First-principles data

According to GGA-PBEsol, wurtzite Ga₀.₇₅Sc₀.₂₅N with 8.33% B on the cation sublattice (zero stress, one Ga₃₂Sc₁₂B₄N₄₈ SQS supercell, best unconstrained minimum-energy path found for switching 48 f.u.) (remark: not checked against measurements) has a ferroelectric switching barrier of 66.8 meV per formula unit.
At the r2SCAN+rVV10 level, polar orthorhombic (Pca21) HfO2 with V on 6.25% of the cation sites and N on 3.12% of the anion sites (stress-free, one quasi-random Hf30V2O62N2 cell, uniform polarization reversal through the tetragonal structure) (remark: not checked against measurements) shows a ferroelectric switching barrier of 75.6 meV per formula unit, an energy difference between the reversed and initial states at fixed dopant positions of 9.8 meV per formula unit and a spontaneous polarization Ps (half the switched charge along c) of 49.9 μC cm⁻².
At the r²SCAN level, Hf₀.₅Zr₀.₅O₂ (polar orthorhombic Pca2₁) doped with La on 6.25% of the cation sublattice and charge-balanced by vacancies on 1.56% of O sites ((111) film, -3% biaxial strain, one Hf₁₅Zr₁₅La₂O₆₃ SQS, lowest-barrier unconstrained switching path found, 32 f.u.) (remark: not checked against measurements) shows a ferroelectric switching barrier of 29.8 meV per formula unit.
At the HSE06 on r2SCAN+rVV10 geometries level, polar orthorhombic (Pca21) ZrO2 with uncompensated vacancies on 6.25% of the O sites (stress-free, Zr32O60 cell, uniform polarization reversal through the tetragonal structure) (remark: not checked against measurements; probably an upper bound) shows a ferroelectric switching barrier of 39.0 meV per formula unit.
At the r²SCAN level, polar Pca2₁ HfO₂ with cation-site fractions of 12.5% Gd and 12.5% Ta (zero stress, one Hf₂₄Gd₄Ta₄O₆₄ SQS supercell, best unconstrained minimum-energy path found for switching 32 f.u.) (remark: not checked against measurements) shows a ferroelectric switching barrier of 27.6 meV per formula unit.
According to r²SCAN, polar orthorhombic (Pca21) Hf0.5Zr0.5O2 with Ti on 6.25% of the cation sites ((111) film at -2% biaxial strain, one quasi-random Hf15Zr15Ti2O64 cell, uniform polarization reversal through the tetragonal structure) (remark: not checked against measurements) has a ferroelectric switching barrier of 42.3 meV per formula unit, an energy difference between the reversed and initial states at fixed dopant positions of -0.9 meV per formula unit and a spontaneous polarization Ps (half the switched charge along c) of 55.6 μC cm⁻².
According to r2SCAN+rVV10, wurtzite Al0.67Sc0.33N with Ga on 16.7% of the cation sites ((0001) film at +3% biaxial strain, one quasi-random Al24Sc16Ga8N48 cell, uniform polarization reversal through the layered hexagonal structure) (remark: not checked against measurements) has a ferroelectric switching barrier of 105.8 meV per formula unit and an energy difference between the reversed and initial states at fixed dopant positions of 2.9 meV per formula unit.
According to GGA-PBEsol, O-doped wurtzite GaN with O on 6.25% of anion sites and charge-compensating vacancies on 2.08% of cation sites (zero stress, Ga₄₇N₄₅O₃ supercell, lowest-energy unconstrained polarization switching path found for 48 formula units) (remark: not checked against measurements) has a ferroelectric switching barrier of 104.7 meV per formula unit.
At the HSE06 on r2SCAN+rVV10 geometries level, wurtzite Al0.75Sc0.25N with Ge on 18.8% of the cation sites and compensating vacancies on 6.25% of the cation sites (stress-free, one quasi-random Al24Sc12Ge9N48 cell, uniform polarization reversal through the layered hexagonal structure) (remark: not checked against measurements) shows a ferroelectric switching barrier of 161.6 meV per formula unit.
According to DFT-LDA, wurtzite AlN alloyed with Hf at 4.17% of the metal sites and C at 4.17% of the non-metal sites (zero pressure, single Al₄₆Hf₂C₂N₄₆ SQS realization, uniform (no nucleation or domain walls) switching through the layered hexagonal structure) (remark: not checked against measurements) has a ferroelectric switching barrier of 172.0 meV per formula unit, an energy difference between the reversed and initial states at fixed dopant positions of 6.8 meV per formula unit and a spontaneous polarization Ps (half the switched charge along c) of 130.4 μC cm⁻².
At the GGA-PBEsol level, Hf₀.₅Zr₀.₅O₂ (polar orthorhombic Pca2₁) doped with Al on 6.25% of the cation sublattice and charge-balanced by vacancies on 1.56% of O sites (Hf₁₅Zr₁₅Al₂O₆₃ SQS (one configuration), (111) film strained biaxially by 0%, collective polarization reversal, o-t-o path) (remark: not checked against measurements; the tetragonal structure is distorted) shows a ferroelectric switching barrier of 47.9 meV per formula unit, an energy difference between the reversed and initial states at fixed dopant positions of 33.4 meV per formula unit and a spontaneous polarization Ps (half the switched charge along c) of 44.3 μC cm⁻².
At the DFT-LDA level, Hf₀.₅Zr₀.₅O₂ (polar orthorhombic Pca2₁) doped with Mg on 3.12% of the cation sublattice and charge-balanced by vacancies on 1.56% of O sites (Zr₁₆Hf₁₅MgO₆₃ SQS (one configuration), (111) film strained biaxially by 0%, collective polarization reversal, o-t-o path) (remark: not checked against measurements) shows a ferroelectric switching barrier of 42.9 meV per formula unit, an energy difference between the reversed and initial states at fixed dopant positions of 9.8 meV per formula unit and a spontaneous polarization Ps (half the switched charge along c) of 51.9 μC cm⁻².